DFT results

The (10-14) face of rhombohedral RbScTeSe in R3m was studied in r2SCAN+rVV10, where its γ_surf equals 0.36 J/m2. Within GLLB-SC, monoclinic BiAl(BO3)2 in C2 is found to have a computed minimum direct gap minus fundamental gap from GLLB-SC of 0.55 eV. triclinic copper titanate in P-1 was studied in r2SCAN+U, where its density equals 5.01 g/cm^3 and its decomposition energy ΔE_d (compound minus competing phases) equals 55 meV per atom. tetragonal Hf2Pd4Pt9 in I4/m was studied in r²SCAN, where its magnetic moment equals 0.00 μB/atom. cubic LaTi26Tc27 in Pm-3m was studied in r²SCAN, where its magnetic moment equals 0.00 μB/atom. Within r2SCAN, averaged at 300 K, over all directions, alpha-quartz silica is found to have an avg. m_h* of 4.84 m0. RbLiSc2O4 in P63/mmc was studied in r2SCAN+rVV10, where its bulk modulus B_0 equals 114 GPa. Ba8Bi2O11 in P21/c was studied in r²SCAN, where its modulus of rigidity equals 29 GPa and its E equals 75 GPa. Within r²SCAN, trigonal Ni3GeSi5 in P3m1 is found to have a formation energy of -0.29 eV/atom. orthorhombic Sr2NiPdB2N2 in Pccm was studied in r²SCAN, where its bulk modulus B_0 equals 113 GPa. Within r²SCAN, trigonal BaMg30B42 in P3 is found to have a formation energy of -0.14 eV/atom. orthorhombic Ni4B2P in Pnma was studied in r²SCAN, where its density equals 7.41 g/cm^3, its decomposition energy ΔE_d (compound minus competing phases) equals 86 meV per atom, its crystal binding energy relative to isolated atoms equals 5.20 eV/atom and its DOS at E_F equals 0.45 per eV per atom. The (2-1-12) face of trigonal divanadium carbide in P-31m was studied in r²SCAN, where its work function equals 3.06 eV. Within r2SCAN+U, monoclinic Mg8ZnMo15O32 in Cm is found to have a modulus of rigidity of 45 GPa and an E of 124 GPa. Within r²SCAN, cubic Ag2ZnCl4 in Fd-3m is found to have a formation energy of -0.94 eV/atom. Within a fit to the RPA's screening (on r2SCAN's bands), monoclinic LiAgInAlO4 in P21/m is found to have a range-separation parameter μ of 1.39 Å⁻¹.